Computed values

## ScF3(100), fivefold site, ligand transfer F* + AlCl(CH3)2 → CH3* + AlFCl(CH3), which hands CH3 to a top Sc atom (originally bonded to 5 F; already with 2 CH3 in place of as many F), lateral cell area of 1.62 nm²
HSE06-D3(BJ)//r²SCAN+rVV10 results
remark: r2SCAN+rVV10 missed its lab check on barriers; a lower path may exist
E(TS) − E(adsorbed state): 2.72 eV
transition state energy with respect to the separated reactants: 0.35 eV

## aqueous [TeO(C2HO4)2(OH)3]⁻, octahedral, singlet, ligand bound by 2 carboxyl O, protonated at carboxyl O ×2; ligand, in any protonation state: oxalate
ωB97M-V/SMD//B3LYP-D4 with no outer waters results
Te charge in Knizia's intrinsic atomic orbital scheme: 2.75 e
mean intrinsic atomic orbital charge per oxalate ligand: -0.62 e
mean IAO charge of the hydroxo ligands: -0.48 e
intrinsic atomic orbital (IAO) partial charge of the oxo ligand: -1.07 e
IAO charge on the most positive H: 0.440 e

## adsorbate-free TiN(100), reaction AlEt3 → AlEt2* + Et* (dissociative adsorption), 1.16 nm² slab cell
r²SCAN+rVV10 results
remark: not checked against measurements
adsorption energy of the reactant before it reacts (negative values mean binding): -2.30 eV
product energy referenced to the separated reactants: -1.02 eV
product energy referenced to the separated reactants, at the energetically preferred site found: -1.37 eV

## rhenium grain-boundary diffusion along the CSL Σ5 (210)[001] symmetric tilt boundary in face-centred cubic rhodium
PBEsol results
remark: the same calculation in r2SCAN missed its lab check; not relaxed in its magnetic state
change in diffusion activation energy from bulk to boundary (direction of lowest activation energy): -2.44 eV
lowest grain-boundary diffusion activation energy relative to bulk, including the segregation energy: -2.52 eV